Relaxed structures from a DFT study of these cases:
- the reaction La* + Cl* + Hdmae(g) → La(dmae)* + HCl(g) (dmae = 2-dimethylaminoethoxide) at a top La atom (originally bonded to 8 Cl) on LaCl3(10-10)
- the reaction La(dmae)* + 2 Cl* → La vacancy + LaCl2(dmae)(g) (dmae = 2-dimethylaminoethoxide) at a top La atom (originally bonded to 8 Cl) on LaCl3(10-10)
- the reaction La* + 3 Cl* → La vacancy + LaCl3(g) at a top La atom (originally bonded to 8 Cl) on LaCl3(10-10)
- the reaction La* + 3 Cl* + Hdmae(g) → La vacancy + LaCl2(dmae)(g) + HCl(g) (dmae = 2-dimethylaminoethoxide) at a top La atom (originally bonded to 8 Cl) on LaCl3(10-10)
- the etch reaction LaCl3(s) + Hdmae(g) → LaCl2(dmae)(g) + HCl(g) (dmae = 2-dimethylaminoethoxide) of bulk LaCl3 (P63/m)
- a top La atom (originally bonded to 8 Cl) carrying 1 dmae (the surface has 1 Cl fewer; dmae = 2-dimethylaminoethoxide) on LaCl3(10-10)

They can include metastable forms and reference structures, such as a clean host or a free molecule. Learned potentials proposed many of the starting structures, and made any amorphous part.

A slab (C4Cl71H10La24NO), relaxed in r2SCAN+rVV10 with the first 24 atoms held:
111
Lattice="14.9225 0 0 7.4612 13.1115 0 0 0 32.5" pbc="T T F"
Cl 4.605 1.092 6.001
Cl 12.065 1.092 6
Cl 4.604 5.463 6
Cl 12.065 5.463 6
Cl 12.065 9.834 6
Cl 19.526 9.833 6.001
Cl 1.692 1.092 7.381
Cl 9.152 1.092 7.381
Cl 9.153 5.463 7.381
Cl 16.614 5.463 7.381
Cl 9.153 9.833 7.381
Cl 16.614 9.833 7.381
La 3.735 3.277 7.649
La 11.196 3.277 7.649
La 11.196 7.648 7.649
La 18.657 7.647 7.649
La 11.196 12.018 7.649
La 18.657 12.018 7.649
Cl 6.613 3.278 7.957
Cl 14.074 3.277 7.956
Cl 6.613 7.648 7.957
Cl 14.074 7.648 7.956
Cl 14.074 12.018 7.957
Cl 21.535 12.018 7.956
Cl 4.498 1.091 9.485
Cl 11.958 1.093 9.48
Cl 4.497 5.461 9.486
Cl 11.959 5.462 9.487
Cl 11.96 9.835 9.484
Cl 19.421 9.834 9.486
La 7.428 1.09 9.774
La 14.889 1.088 9.768
La 7.428 5.461 9.768
La 14.889 5.461 9.763
La 7.425 9.838 9.773
La 14.892 9.839 9.77
Cl 1.935 3.272 9.968
Cl 9.396 3.276 9.972
Cl 16.857 7.65 9.966
Cl 9.394 7.65 9.971
Cl 9.396 12.017 9.969
Cl 16.861 12.021 9.969
Cl 6.289 3.273 11.389
Cl 13.748 3.261 11.38
Cl 6.284 7.647 11.384
Cl 13.75 7.654 11.375
Cl 13.759 12.021 11.395
Cl 21.203 12.034 11.393
Cl 16.109 5.46 12.448
Cl 1.177 1.076 12.476
Cl 8.633 1.087 12.479
Cl 8.634 5.464 12.469
Cl 8.623 9.85 12.473
Cl 16.106 9.84 12.47
Cl 12.997 5.455 13.839
Cl 5.548 1.085 13.91
Cl 5.532 5.452 13.879
Cl 12.993 9.845 13.879
Cl 20.446 9.843 13.864
Cl 13 1.105 13.979
La 7.51 3.273 14.087
La 14.977 3.271 14.054
La 14.952 7.646 14.064
La 7.492 7.652 14.075
La 7.47 12.028 14.112
La 14.99 12.022 14.11
Cl 10.437 3.244 14.307
Cl 17.894 7.639 14.338
Cl 10.412 7.653 14.342
Cl 2.976 3.261 14.366
Cl 10.421 12.016 14.383
Cl 17.877 12.069 14.418
Cl 0.862 1.084 15.924
Cl 8.291 5.449 15.905
Cl 15.794 5.478 15.869
Cl 8.31 9.826 15.903
Cl 15.759 9.799 15.885
Cl 8.317 1.148 15.974
La 11.167 5.392 16.13
La 3.729 1.08 16.207
La 3.727 5.466 16.184
La 11.192 9.81 16.185
La 18.639 9.837 16.151
La 11.188 1.239 16.419
Cl 13.224 7.627 16.449
Cl 5.754 3.284 16.492
Cl 13.348 3.348 16.454
Cl 5.77 7.649 16.458
Cl 13.241 12.009 16.49
Cl 20.679 11.993 16.522
O 10.514 3.42 17.284
Cl 10.319 7.623 17.839
Cl 17.788 7.638 17.843
Cl 17.687 11.911 17.817
Cl 2.836 3.273 17.86
Cl 10.33 12 17.87
H 13.837 1.612 18.697
C 10.521 3.737 18.661
H 10.558 4.835 18.821
H 12.639 3.551 18.93
N 11.769 1.66 19.122
H 9.579 3.418 19.123
H 13.147 0.076 19.254
C 11.727 3.121 19.345
C 13.129 1.157 19.39
H 9.801 1.283 19.816
H 18.385 13.051 19.995
C 10.83 1.018 20.06
H 13.441 1.392 20.416
H 11.714 3.34 20.422
H 11.046 1.342 21.087

A slab (C4Cl71H10La24NO), relaxed in r2SCAN+rVV10 with the first 24 atoms held:
111
Lattice="14.9225 0 0 7.4612 13.1115 0 0 0 32.5" pbc="T T F"
Cl 4.605 1.092 6.001
Cl 12.065 1.092 6
Cl 4.604 5.463 6
Cl 12.065 5.463 6
Cl 12.065 9.834 6
Cl 19.526 9.833 6.001
Cl 1.692 1.092 7.381
Cl 9.152 1.092 7.381
Cl 9.153 5.463 7.381
Cl 16.614 5.463 7.381
Cl 9.153 9.833 7.381
Cl 16.614 9.833 7.381
La 3.735 3.277 7.649
La 11.196 3.277 7.649
La 11.196 7.648 7.649
La 18.657 7.647 7.649
La 11.196 12.018 7.649
La 18.657 12.018 7.649
Cl 6.613 3.278 7.957
Cl 14.074 3.277 7.956
Cl 6.613 7.648 7.957
Cl 14.074 7.648 7.956
Cl 14.074 12.018 7.957
Cl 21.535 12.018 7.956
Cl 4.497 1.091 9.486
Cl 11.959 1.091 9.486
Cl 4.498 5.464 9.486
Cl 11.96 5.465 9.484
Cl 11.96 9.831 9.485
Cl 19.419 9.834 9.48
La 7.427 1.09 9.768
La 14.889 1.09 9.763
La 7.426 5.467 9.773
La 14.892 5.469 9.77
La 7.428 9.829 9.768
La 14.89 9.831 9.774
Cl 1.935 3.279 9.966
Cl 9.394 3.28 9.971
Cl 9.396 7.647 9.969
Cl 16.861 7.651 9.969
Cl 9.396 12.013 9.968
Cl 16.857 12.017 9.972
Cl 6.284 3.276 11.383
Cl 13.749 3.284 11.375
Cl 6.28 7.663 11.392
Cl 13.759 7.65 11.395
Cl 13.75 12.013 11.389
Cl 21.209 12.002 11.379
Cl 1.186 1.089 12.448
Cl 8.632 1.093 12.469
Cl 8.622 5.478 12.473
Cl 16.106 5.47 12.47
Cl 8.638 9.816 12.475
Cl 16.094 9.828 12.479
Cl 12.997 1.084 13.838
Cl 5.53 1.081 13.88
Cl 5.523 5.472 13.864
Cl 12.992 5.475 13.88
Cl 13.008 9.825 13.911
Cl 20.461 9.846 13.978
La 7.49 3.281 14.075
La 14.952 3.276 14.063
La 7.47 7.657 14.112
La 14.989 7.652 14.11
La 7.516 12.012 14.054
La 14.97 12.013 14.088
Cl 2.972 3.268 14.339
Cl 10.41 3.282 14.341
Cl 17.897 11.985 14.306
Cl 10.421 7.645 14.383
Cl 17.877 7.698 14.417
Cl 10.437 12.001 14.367
Cl 0.871 1.108 15.868
Cl 8.29 1.078 15.905
Cl 15.758 5.428 15.885
Cl 8.309 5.455 15.903
Cl 8.321 9.825 15.924
Cl 15.778 9.889 15.974
La 11.166 1.022 16.129
La 3.725 1.094 16.186
La 11.191 5.439 16.185
La 3.715 5.466 16.151
La 11.188 9.82 16.209
Cl 13.224 3.257 16.448
La 18.651 9.98 16.417
Cl 5.77 3.278 16.458
Cl 5.757 7.62 16.522
Cl 13.239 7.639 16.491
Cl 13.213 12.023 16.494
Cl 20.809 12.091 16.452
O 17.977 12.159 17.282
Cl 10.319 3.25 17.839
Cl 2.865 3.267 17.844
Cl 17.688 7.542 17.816
Cl 10.327 7.629 17.87
Cl 10.288 12.013 17.86
H 6.39 10.37 18.685
C 17.984 12.476 18.659
H 10.554 0.462 18.819
H 20.102 12.3 18.927
N 19.244 10.405 19.117
H 17.043 12.151 19.121
H 5.709 8.829 19.243
C 19.193 11.865 19.342
C 5.686 9.91 19.379
H 17.281 10.016 19.819
H 18.412 8.678 19.991
C 18.312 9.756 20.059
H 5.999 10.146 20.405
H 19.18 12.083 20.419
H 18.531 10.079 21.085

A slab (C4Cl71H10La24NO), relaxed in r2SCAN+rVV10 with the first 24 atoms held:
111
Lattice="14.9225 0 0 7.4612 13.1115 0 0 0 32.5" pbc="T T F"
Cl 4.605 1.092 6.001
Cl 12.065 1.092 6
Cl 4.604 5.463 6
Cl 12.065 5.463 6
Cl 12.065 9.834 6
Cl 19.526 9.833 6.001
Cl 1.692 1.092 7.381
Cl 9.152 1.092 7.381
Cl 9.153 5.463 7.381
Cl 16.614 5.463 7.381
Cl 9.153 9.833 7.381
Cl 16.614 9.833 7.381
La 3.735 3.277 7.649
La 11.196 3.277 7.649
La 11.196 7.648 7.649
La 18.657 7.647 7.649
La 11.196 12.018 7.649
La 18.657 12.018 7.649
Cl 6.613 3.278 7.957
Cl 14.074 3.277 7.956
Cl 6.613 7.648 7.957
Cl 14.074 7.648 7.956
Cl 14.074 12.018 7.957
Cl 21.535 12.018 7.956
Cl 4.497 1.091 9.486
Cl 11.958 1.091 9.487
Cl 4.498 5.463 9.486
Cl 11.96 5.465 9.485
Cl 11.96 9.832 9.485
Cl 19.419 9.834 9.481
La 7.426 1.09 9.766
La 14.888 1.09 9.763
La 7.426 5.468 9.773
La 14.892 5.469 9.77
La 7.428 9.829 9.77
La 14.89 9.831 9.774
Cl 1.935 3.279 9.966
Cl 9.394 3.28 9.972
Cl 9.396 7.647 9.97
Cl 16.861 7.651 9.969
Cl 9.396 12.013 9.969
Cl 16.857 12.017 9.972
Cl 6.283 3.277 11.383
Cl 13.748 3.282 11.374
Cl 13.759 7.649 11.394
Cl 6.281 7.663 11.393
Cl 13.75 12.013 11.388
Cl 21.21 12.001 11.38
Cl 1.187 1.089 12.449
Cl 8.633 1.094 12.47
Cl 8.621 5.478 12.474
Cl 16.106 5.47 12.469
Cl 8.638 9.815 12.478
Cl 16.093 9.826 12.477
Cl 12.997 1.084 13.835
Cl 5.531 1.081 13.878
Cl 5.524 5.472 13.865
Cl 12.992 5.474 13.881
Cl 13.007 9.823 13.91
Cl 20.462 9.846 13.981
La 7.49 3.28 14.072
La 14.951 3.274 14.061
La 7.469 7.655 14.115
La 14.989 7.65 14.111
La 7.515 12.012 14.057
La 14.971 12.012 14.086
Cl 2.971 3.268 14.338
Cl 10.411 3.283 14.34
Cl 17.899 11.984 14.3
Cl 10.418 7.644 14.386
Cl 17.878 7.695 14.415
Cl 10.437 12 14.367
Cl 0.873 1.107 15.867
Cl 8.291 1.078 15.904
Cl 15.756 5.426 15.884
Cl 8.309 5.452 15.905
Cl 8.321 9.828 15.929
Cl 15.781 9.887 15.97
La 11.166 1.019 16.122
La 3.729 1.095 16.184
La 11.191 5.436 16.187
La 3.712 5.465 16.15
La 11.19 9.819 16.207
Cl 13.223 3.252 16.446
La 18.654 9.979 16.414
Cl 5.769 3.276 16.46
Cl 5.755 7.62 16.527
Cl 13.24 7.638 16.492
Cl 13.22 12.021 16.489
Cl 20.806 12.097 16.453
O 17.974 12.152 17.279
Cl 10.322 3.241 17.841
Cl 2.863 3.267 17.842
Cl 17.68 7.543 17.812
Cl 10.329 7.622 17.871
Cl 10.3 12.015 17.859
H 6.415 10.466 18.668
C 17.929 12.425 18.666
H 10.428 0.402 18.862
H 20.049 12.338 18.947
N 19.274 10.405 19.117
H 17.002 12.024 19.094
H 5.812 8.894 19.223
C 5.739 9.971 19.365
C 19.158 11.861 19.353
H 17.341 9.937 19.852
H 18.519 8.636 19.979
C 18.385 9.709 20.067
H 6.048 10.215 20.39
H 19.13 12.068 20.432
H 18.615 10.023 21.093

A slab (C4Cl71H10La24NO), relaxed in r2SCAN+rVV10 with the first 24 atoms held:
111
Lattice="14.9225 0 0 7.4612 13.1115 0 0 0 32.5" pbc="T T F"
Cl 4.605 1.092 6.001
Cl 12.065 1.092 6
Cl 4.604 5.463 6
Cl 12.065 5.463 6
Cl 12.065 9.834 6
Cl 19.526 9.833 6.001
Cl 1.692 1.092 7.381
Cl 9.152 1.092 7.381
Cl 9.153 5.463 7.381
Cl 16.614 5.463 7.381
Cl 9.153 9.833 7.381
Cl 16.614 9.833 7.381
La 3.735 3.277 7.649
La 11.196 3.277 7.649
La 11.196 7.648 7.649
La 18.657 7.647 7.649
La 11.196 12.018 7.649
La 18.657 12.018 7.649
Cl 6.613 3.278 7.957
Cl 14.074 3.277 7.956
Cl 6.613 7.648 7.957
Cl 14.074 7.648 7.956
Cl 14.074 12.018 7.957
Cl 21.535 12.018 7.956
Cl 4.497 1.093 9.487
Cl 11.959 1.093 9.487
Cl 4.498 5.465 9.485
Cl 11.959 5.463 9.481
Cl 11.96 9.831 9.486
Cl 19.421 9.831 9.484
La 7.426 1.091 9.767
La 14.889 1.094 9.762
La 7.428 5.466 9.772
La 14.89 5.47 9.77
La 7.43 9.827 9.77
La 14.887 9.827 9.776
Cl 1.935 3.284 9.968
Cl 9.395 3.277 9.971
Cl 9.399 7.646 9.967
Cl 16.858 7.651 9.97
Cl 9.397 12.017 9.965
Cl 16.854 12.013 9.972
Cl 6.288 3.281 11.385
Cl 13.751 3.297 11.379
Cl 6.298 7.648 11.396
Cl 13.746 7.635 11.399
Cl 13.743 12.013 11.388
Cl 21.212 12.012 11.372
Cl 1.194 1.095 12.445
Cl 8.63 1.082 12.466
Cl 8.633 5.473 12.471
Cl 16.103 5.486 12.48
Cl 8.644 9.827 12.468
Cl 16.081 9.816 12.483
Cl 13.003 1.096 13.825
Cl 5.532 1.1 13.877
Cl 5.547 5.473 13.906
Cl 12.988 9.814 13.887
Cl 20.452 9.824 13.884
La 14.983 3.283 14.048
Cl 13.007 5.46 13.975
La 7.516 3.283 14.074
La 7.532 7.645 14.109
La 14.933 7.64 14.131
La 7.492 12.023 14.06
La 14.949 12.013 14.081
Cl 10.45 3.306 14.266
Cl 10.436 12.02 14.345
Cl 17.869 12.014 14.346
Cl 2.981 3.295 14.367
Cl 10.421 7.604 14.407
Cl 17.883 7.659 14.394
Cl 0.874 1.082 15.867
Cl 8.293 1.118 15.903
Cl 15.788 5.465 15.929
Cl 15.773 9.844 15.921
Cl 8.29 9.877 15.879
Cl 8.326 5.389 15.955
La 11.166 1.175 16.114
La 3.731 1.086 16.183
La 3.736 5.477 16.206
La 11.165 9.817 16.167
La 18.657 9.87 16.195
Cl 13.326 3.202 16.426
La 11.213 5.302 16.399
Cl 20.684 12.051 16.445
Cl 5.766 3.272 16.484
Cl 5.788 7.656 16.488
Cl 13.231 12.019 16.465
Cl 13.2 7.661 16.569
O 10.475 3.156 17.275
Cl 10.13 7.732 17.779
Cl 10.325 12.023 17.848
Cl 17.789 12.094 17.844
Cl 2.859 3.278 17.859
Cl 17.807 7.674 17.874
H 8.843 3.029 18.544
C 9.935 3.126 18.584
H 12.45 2.859 18.936
H 9.634 5.229 19.004
H 10.312 2.252 19.134
N 11.679 4.826 19.106
H 13.633 4.094 19.345
C 10.282 4.408 19.336
C 12.61 3.762 19.514
H 12.977 6.384 19.662
H 11.258 6.789 19.762
C 11.991 6.007 19.932
H 10.087 4.267 20.411
H 12.479 3.536 20.581
H 11.992 5.737 20.996

A molecule (C4Cl2H10LaNO), relaxed in r2SCAN+rVV10:
19
C4Cl2H10LaNO
La -2.306 0.66 -0.47
Cl -3.371 -1.684 0.186
Cl -1.706 1.284 -2.974
O -1.145 1.768 0.956
C 0.235 1.708 1.177
C 0.884 0.889 0.065
N 0.105 -0.342 -0.19
C 0.633 -1.051 -1.362
C 0.116 -1.232 0.98
H 0.681 2.71 1.18
H 0.447 1.264 2.16
H 1.929 0.642 0.305
H 0.876 1.466 -0.864
H 1.66 -1.395 -1.183
H 0.617 -0.388 -2.226
H 0.006 -1.918 -1.572
H -0.428 -2.144 0.74
H 1.146 -1.484 1.266
H -0.378 -0.755 1.825
